Formula; Space group; System; Functional; Remark; Result
Zn4SeS3; P-43m; interstitial C atom, alloy with ordered site occupancies; DFT-HSE06; "a lower state may be missing; a charge may not be stable; this method missed its lab check"; highest stable charge 3 e
InAl3As4; P-43m; Ba atom occupying an In lattice site, alloy with ordered site occupancies; DFT-HSE06; "a charge may not be stable; not checked against measurements"; highest stable charge 2 e
MgZnSe2; P-4m2; Zr atom occupying a Mg lattice site, alloy with ordered site occupancies; r2SCAN+rVV10 with HSE06 band edges; -; "highest stable charge 2 e; lowest stable charge 0.00 e"
GaAlSb2; P-4m2; interstitial O atom, alloy with ordered site occupancies; r2SCAN+rVV10 with HSE06 band edges; a lower state may be missing; "highest stable charge 0.00 e; lowest stable charge -2 e"
Al2SbAs; P-4m2; I atom occupying an As lattice site, alloy with ordered site occupancies; r2SCAN+rVV10 with HSE06 band edges; a further charge may be stable; "highest stable charge 2 e; lowest stable charge 0.00 e"
orthorhombic GeSe; -; interstitial Cr atom; r2SCAN+rVV10 with HSE06 band edges; "a lower state may be missing; a charge may not be stable; a further charge may be stable"; highest stable charge 3 e
Ga3AlP4; P-43m; Si atom occupying an Al lattice site, alloy with ordered site occupancies; DFT-HSE06; this method missed its lab check; "highest stable charge 1 e; lowest stable charge 0.00 e"
zinc-blende BP; F-43m; Gd on B's site; DD-RSH-CAM; -; "highest stable charge 1 e; lowest stable charge 0.00 e"